Crystal & System & Method & Highest harmonic wavenumber [cm-1] \\
\hline
aqueous [Ru(C2H3N3)(H2O)5]²⁺ & octahedral, singlet, ligand bound by 1 ring N, protonated at ring N; ligand, in any protonation state: 1,2,4-triazole & B3LYP-D4/C-PCM with no outer waters & 3813 \\
Bi(H2O2)(OH)(H2O)4²⁺ (aq) & distorted pentagonal pyramidal, singlet, ligand bound by 1 OH, protonated at O and coordinated O; ligand, in any protonation state: peroxide & B3LYP-D4/C-PCM with no outer waters & 3813 \\
aqueous-phase [PtCl(H2O)3]+ & square planar, singlet & B3LYP-D4/C-PCM with no outer waters & 3771 \\
aqueous-phase [Bi(C2H5O7P2)(OH)(H2O)4]− & distorted pentagonal bipyramidal, singlet, ligand bound by 2 phosphoryl O, protonated at alcohol O and phosphoryl O; ligand, in any protonation state: 1-hydroxyethane-1,1-diphosphonate & B3LYP-D4/C-PCM with no outer waters & 3837 \\
aqueous [Cu(C2H3N3)(H2O)5]²⁺ & octahedral, doublet, ligand bound by 1 ring N, protonated at ring N; ligand, in any protonation state: 1,2,4-triazole & B3LYP-D4/C-PCM with no outer waters & 3839 \\
aqueous-phase [VO(H3SiO4)(OH)(H2O)3]+ & distorted octahedral, singlet, ligand bound by 1 O, protonated at O ×3; ligand, in any protonation state: silicate & B3LYP-D4/C-PCM with no outer waters & 3828 \\
Pb(NH3)4(H2O)²⁺ (aq) & roughly square pyramidal, singlet & B3LYP-D4/C-PCM with no outer waters & 3845 \\
water-solvated dianion C4H4O6²⁻ & singlet, protonated at alcohol O ×2; ligand, in any protonation state: L-tartrate & B3LYP-D4/C-PCM with no outer waters & 3576 \\
[Pt(C2O4)(H2O)2](aq) & square planar, singlet, ligand bound by 2 carboxyl O; ligand, in any protonation state: oxalate & B3LYP-D4/C-PCM with no outer waters & 3770 \\
[VO(O2)2(OH)]²⁻(aq) & roughly pentagonal pyramidal, singlet, ligand bound by 4 O; ligand, in any protonation state: peroxide & B3LYP-D4/C-PCM with no outer waters & 3799 \\
aqueous [Ge(HO2)(OH)4]⁻ & trigonal bipyramidal, singlet, ligand bound by 1 O, protonated at O; ligand, in any protonation state: peroxide & B3LYP-D4/C-PCM with no outer waters & 3809 \\
aqueous-phase [Ni(C3H3O4)(H2O)4]+ & octahedral, triplet, ligand bound by 2 carboxyl O, protonated at carboxyl O; ligand, in any protonation state: malonate & B3LYP-D4/C-PCM with no outer waters & 3824 \\